Simulation summary

We ran ωB97M-V/SMD//B3LYP-D4 on aqueous Si-O scission with HF2⁻ as the etching species (Si(OH)3-OSi(OH)3 cluster for SiO2) (extra explicit waters: 4, etchant: 1 M, mechanism: associative, path: alternative to the lowest found) (remark: this method missed its lab check) and found that its free energy of activation ΔG_act (25 °C, max. rise from reactants or any prior minimum) is 42.8 kJ/mol.

We ran DFT-HSE06 on interstitial hydrogen in amorphous indium zinc oxide (In:Zn = 1:2) (remark: a learned potential made the glass; the activation energy is too high, to judge by measurements) and found that its std. dev. over samples of the long-range hopping barrier from the deepest site, charge +1 is 0.12 eV.

We ran ωB97M-V//PBE0-D3(BJ) on the gas-phase reaction SiMe2(NMe2)2 + NH3 → SiMe(NH2)(NMe2)2 + CH4 (remark: not checked against measurements; the barrier from the reactants' complex may be much higher) and found that its one-step enthalpic barrier at 298 K, measured from the isolated reactants is 215.3 kJ/mol, its ΔG^‡ at 298 K, 1 bar for one step, referenced to isolated reactants is 264 kJ/mol, its ΔG^‡ at 500 K, 1 bar for one step, referenced to isolated reactants is 296 kJ/mol and its ΔG^‡ at 700 K, 1 bar for one step, referenced to isolated reactants is 328 kJ/mol.

We ran ωB97M-V/SMD//B3LYP-D4 on water-induced Ge–H bond rupture in GeH(SiH3)F–H, a cluster model for SiGe, in aqueous solution (associative mechanism, in pure water, 3 extra water molecules treated explicitly) (remark: this method missed its lab check; ωB97M-V's barriers for Ge and SiGe are far above those from measured etch rates) and found that its free energy of activation ΔG_act (25 °C, max. rise from reactants or any prior minimum) is 137.7 kJ/mol and its log10(k_Eyring/s⁻¹) per bond at 25 °C in pure water is -11.3.

We ran HSE06 (relaxed in HSE06) on fluorine incorporated in place of oxygen in the amorphous Ga2O3 network (in place of an O atom that had three Ga nearest neighbors at 1.83, 1.90 and 1.93 Å) (remark: a learned potential made the glass; not checked against measurements; one site in one model) and found that its energy of reaction of ½F2 with the oxygen vacancy of charge 0 to give a filled site of charge +1 (Fermi level at the bottom of the conduction band, negative if energetically favourable) is -3.54 eV and its energy of reaction of ½F2 with the oxygen vacancy of charge +2 to give a filled site of charge +1 (Fermi level at the bottom of the conduction band, negative if energetically favourable) is -5.69 eV.

We ran r2SCAN-D4//ωB97X-D3(BJ) on the gas-phase dissociative ionization e⁻ + NMe → N + CH3⁺ + 2 e⁻ (remark: not checked against measurements) and found that its minimum energy thermochemically required for the reaction at 0 K is 13.29 eV.

We ran transition-state theory with Eckart tunneling on ωB97M-V//ωB97X-D3(BJ) on the gas-phase oxidative addition Pt(acac)2 + H2O → PtH(acac)2(OH) (acac: acetylacetonate) (remark: this method missed its lab check on rates; may be far slower at low pressure) and found that its log10 of the per-collision reaction probability at 100 °C in the high-pressure limit is -31.6, its log10 of the per-collision reaction probability at 200 °C in the high-pressure limit is -25.8, its log10 of the per-collision reaction probability at 300 °C in the high-pressure limit is -22.0 and its log10 of the per-collision reaction probability at 400 °C in the high-pressure limit is -19.2.

When an O atom (bonded to 2 In and 1 Ga; 3.32 Å from the defect) at an O vacancy holding one H (charge -1; as H on metal; the missing O was bonded to 3 In; nearest metals In at 2.0 Å, In at 2.2 Å, In at 2.3 Å, Ga at 3.2 Å and Zn at 3.6 Å) in low-density a-InGaZnO4 (ρ = 4.75 g/cm³) is calculated with HSE06 on r2SCAN geometries (remark: such values missed their lab check; a learned potential made the glass; it may ionize in a larger cell; metals trap two of the electrons, and in HSE06 such forms are almost never as stable as charge +1), the ¹⁷O C_Q is 5.84 MHz.

We ran scalar-relativistic Hartree-Fock on an isolated pair of neutral H and Ca atoms (lowest electronic state found, head-on collision, by centre-of-mass energy) (remark: not checked against measurements) and found that its distance of closest approach at 1 eV is 1.405 angstrom, its distance of closest approach at 3 eV is 1.258 angstrom, its distance of closest approach at 10 eV is 0.978 angstrom, its distance of closest approach at 30 eV is 0.685 angstrom, its distance of closest approach at 100 eV is 0.4469 angstrom and its distance of closest approach at 300 eV is 0.2733 angstrom.

We ran r2SCAN-D4//ωB97X-D3(BJ) on the gas-phase dissociative ionization e⁻ + CrO2Cl → CrO2⁺ + Cl + 2 e⁻ (remark: not checked against measurements; the double hybrid and the other functionals disagree) and found that its minimum energy thermochemically required for the reaction at 0 K is 13.58 eV.

When a complex of fluorine on the oxygen site and aluminum on the silicon site in α-quartz silica (charge -1, spin 1/2, about C1 symmetry, nucleus: Si with 3 O at 1.63 to 1.65 Å, with the most spin) is calculated with DFT-HSE06 (remark: this charge is never the stable one), the site spin magnetisation (Voronoi-cell integration) is 0.548 electrons, the PAW-sphere s spin population of the atom is 0.131 electrons, the atomic p spin population ρ_p (PAW sphere) is 0.141 electrons and the integrated d spin density inside the atomic PAW sphere is 0.018 electrons.

When gaseous IrH(PF3)4⁻ (doublet, anion of: hydridotetrakis(trifluorophosphine)iridium) is calculated with ωB97X-D3(BJ), the iridium–hydrogen distance is 1.641 angstrom, the shortest centre–ligand Ir–P bond distance is 2.185 angstrom, the longest center-to-ligand Ir–P distance is 2.356 angstrom, the smallest H–Ir–P valence angle is 85 degrees, the maximum H-Ir-P angle is 180 degrees and the P-Ir-P bond angle (min.) is 93 degrees.

We ran DFT-HSE06 on interstitial hydrogen in amorphous indium zinc oxide (In:Zn = 1:1) (E_F at the CBM, referenced to ½H2) (remark: a learned potential made the glass; the activation energy is too high, to judge by measurements) and found that its inter-sample standard deviation of the lowest formation energy plus the long-range migration barrier, charge state +1 is 0.09 eV.

We ran HSE06-D3(BJ)//r2SCAN+rVV10 on the reaction [C4H11O3P]* + Ru(tmm)(CO)3 → [C4H11O3P]Ru(tmm)(CO)2* + CO (Ru(tmm)(CO)3 = tricarbonyl(trimethylenemethane)ruthenium) at a full inhibitor layer of butylphosphonic acid (bound by BuPO3H2 + OH* → PC4H10O3* + H2O; 3.4 per nm²) on amorphous TiO2 with 4.1 OH/nm² (supercell area of 1.46 nm²) (remark: not checked against measurements; an unconfirmed saddle; one patch of a glass that a learned potential made) and found that its transition-state energy referenced to the reactants at infinite separation is 1.05 eV and its ΔE‡ (from the adsorbed state) is 1.81 eV.

When an ordered monolayer of the phosphonic acid C10H6F17O3P (R-PO(OH)2 → RPO3H* + ½ H2, R = 1H,1H,2H,2H-perfluorodecyl) on bare W(110) (2.83 molecules per nm², 1 per cell) is calculated with r2SCAN+rVV10 on rev-vdW-DF2 geometries (remark: this kind of calculation missed its lab check; such changes were mostly too negative), the work function change upon coating is -1.96 eV.

When a surface Ti atom (bonded to 5 N, and to 2 C of the adsorbate; 0.1 Å below the adsorbate-free surface's top heavy atom) beside intact adsorbed thiophene on bare TiN(100) surface (at a coverage of 0.86/nm²) is calculated with r2SCAN ΔSCF on r2SCAN+rVV10 geometries (remark: its lab check passed, but had no case like this), the titanium 2p3/2 core-electron binding energy shift (ΔCEBE) from the same level in the substrate is 0.16 eV, the initial-state contribution to the Ti 2p3/2 core-level shift relative to the substrate peak is 0.23 eV and the ΔBE_final(Ti 2p3/2) vs. substrate peak is -0.07 eV.